{"formula": "an O vacancy near the interface of amorphous HfO2 on amorphous In2O3", "case": "2.0 Å into the amorphous HfO2 from interface 1", "xc": "TASK", "remark": "one site in one model; one charge is only metastable; a lower structure may be missing; the same calculation in HSE06 missed its lab check", "(+2/0) charge transition level above the a-In2O3 VBM [eV]": 2.66}